rhombohedral ordered Zr0.5Ti0.5Ge in R-3m, -0.8% uniaxial strain parallel to [0001]
functional: LDA
remark: doubtful
average electron speed at the Fermi level: 3.755 10⁵ m/s

orthorhombic SrPd in Cmcm
functional: r2SCAN
remark: doubtful
average electron speed at the Fermi level: 3.162 10⁵ m/s